First-principles data

Within DFT (r2SCAN), francium iridium oxide (Fr3Ir2O6) in No. 148 is found to have a net spin magnetic moment including spin–orbit interaction of 0.86 μB per formula unit.

PuTlSbO6 in No. 8 was studied in DFT (r2SCAN), where its net spin magnetic moment including spin–orbit interaction equals 1.89 μB per formula unit.